Formula & Symmetry & Case & Method & Result & measured \\
\hline
MgIn$_{8}$Ga$_{16}$Al$_{6}$TeO$_{48}$ & C2 & treated as non-magnetic & r2SCANh & mass per unit volume 5.77 g/cc & - \\
InSiTe$_{3}$ & P$\bar{3}$1m & - & vdW-DF-cx & mass per unit volume 5.75 g/cc; signed distance to the hull of all other phases (positive above) -51 meV atom⁻¹ & - \\
LiCuHfSe$_{3}$ & Pnma & - & DFT-r2SCAN & mass per unit volume 6.51 g/cc; signed distance to the hull of all other phases (positive above) 4 meV atom⁻¹; cohesive energy 4.42 eV per atom & - \\
Ca$_{2}$Si$_{5}$N$_{8}$ & Cc & - & DFT-r2SCAN & mass per unit volume 3.07 g/cc; signed distance to the hull of all other phases (positive above) -38 meV atom⁻¹; cohesive energy 5.79 eV per atom & - \\
Sc$_{16}$Cu$_{32}$AuGa$_{15}$ & Im$\bar{3}$m & treated as non-magnetic & DFT-r2SCAN & mass per unit volume 7.17 g/cc; cohesive energy 4.07 eV per atom; density of states at the Fermi level 0.358 per eV per atom & - \\
Ag2MoBr6 & P-31c & - & r2SCAN+rVV10 & mass per unit volume 5.44 g/cc; signed distance to the hull of all other phases (positive above) 19 meV atom⁻¹; cohesive energy 2.90 eV per atom & - \\
NdCuS$_{2}$ & P2$_{1}$/c & - & r2SCAN+rVV10 & mass per unit volume 5.75 g/cc; signed distance to the hull of all other phases (positive above) -37 meV atom⁻¹ & - \\
murdochite-type Ni6MnO8 & Fm-3m & - & r2SCAN+U & mass per unit volume 6.14 g/cc; signed distance to the hull of all other phases (positive above) 1 meV atom⁻¹ & - \\
MnP3O9 & Cc & - & r2SCAN+U & mass per unit volume 3.05 g/cc; signed distance to the hull of all other phases (positive above) -27 meV atom⁻¹ & - \\
Ti$_{3}$SnC & Pm$\bar{3}$m & - & DFT-r2SCAN & mass per unit volume 6.00 g/cc; signed distance to the hull of all other phases (positive above) 63 meV atom⁻¹; cohesive energy 5.63 eV per atom; density of states at the Fermi level 0.73 per eV per atom & - \\
BaLaGaO$_{4}$ & P2$_{1}$2$_{1}$2$_{1}$ & - & DFT-r2SCAN & mass per unit volume 6.33 g/cc; signed distance to the hull of all other phases (positive above) -19 meV atom⁻¹; cohesive energy 5.87 eV per atom & - \\
clinopyroxene zinc metasilicate & - & - & DFT-r2SCAN & mass per unit volume 4.24 g/cc; signed distance to the hull of all other phases (positive above) 28 meV atom⁻¹; cohesive energy 5.40 eV per atom & ZnSiO3 (amorphous): density = 3.86 g/cm³ (glass) \\
HoPtAs & P6$_{3}$/mmc & - & DFT-r2SCAN & mass per unit volume 12.14 g/cc; signed distance to the hull of all other phases (positive above) -3 meV atom⁻¹; density of states at the Fermi level 0.21 per eV per atom & - \\
TiS3 & P21/m & - & r2SCAN+rVV10 & mass per unit volume 3.22 g/cc; signed distance to the hull of all other phases (positive above) -24 meV atom⁻¹; cohesive energy 4.68 eV per atom & density = 3.25 g/cm³ (x-ray) \\
BiNbO$_{4}$ (bismuth orthoniobate) & Pnna & - & DFT-r2SCAN & mass per unit volume 7.23 g/cc; signed distance to the hull of all other phases (positive above) -37 meV atom⁻¹; cohesive energy 5.63 eV per atom & BiNbO4 (phase not stated): density = 7.297 g/cm³ (from XRD lattice parameters) \\
Ca16BiMo15O48 & P1 & - & r2SCAN+U & mass per unit volume 5.21 g/cc; signed distance to the hull of all other phases (positive above) 30 meV atom⁻¹ & - \\
Mo$_{24}$Si$_{7}$P & Im$\bar{3}$ & - & DFT-PBEsol & mass per unit volume 9.17 g/cc; signed distance to the hull of all other phases (positive above) 19 meV atom⁻¹; density of states at the Fermi level 0.46 per eV per atom & - \\
Fe$_{5}$Ni$_{7}$ & P4/mmm & - & r2SCAN+rVV10 & mass per unit volume 8.73 g/cc; signed distance to the hull of all other phases (positive above) 2 meV atom⁻¹; cohesive energy 5.03 eV per atom; density of states at the Fermi level 0.52 per eV per atom & - \\
Sc3RhO6 & Ia-3 & - & DFT-r2SCAN & mass per unit volume 4.77 g/cc; signed distance to the hull of all other phases (positive above) 24 meV atom⁻¹; cohesive energy 6.55 eV per atom & - \\
Ag$_{2}$SnTeSe$_{2}$ & Cmc2$_{1}$ & - & r2SCAN+rVV10 & mass per unit volume 5.88 g/cc; signed distance to the hull of all other phases (positive above) 61 meV atom⁻¹; cohesive energy 3.15 eV per atom & - \\
Eu$_{2}$HgTl & Fm$\bar{3}$m & - & r2SCAN+rVV10 & mass per unit volume 10.12 g/cc; signed distance to the hull of all other phases (positive above) -2 meV atom⁻¹; cohesive energy 2.58 eV per atom; density of states at the Fermi level 0.70 per eV per atom & - \\
Sc$_{2}$AgIn & Fm$\bar{3}$m & - & DFT-r2SCAN & mass per unit volume 6.10 g/cc; signed distance to the hull of all other phases (positive above) 1 meV atom⁻¹; cohesive energy 3.76 eV per atom; density of states at the Fermi level 0.61 per eV per atom & - \\
LaGaTe$_{2}$ & R$\bar{3}$m & - & DFT-r2SCAN & mass per unit volume 5.54 g/cc; signed distance to the hull of all other phases (positive above) 143 meV atom⁻¹; cohesive energy 3.97 eV per atom & - \\
ZnBeSi$_{2}$N$_{4}$ & Pc & - & optB86b-vdW & mass per unit volume 4.12 g/cc; signed distance to the hull of all other phases (positive above) 28 meV atom⁻¹ & - \\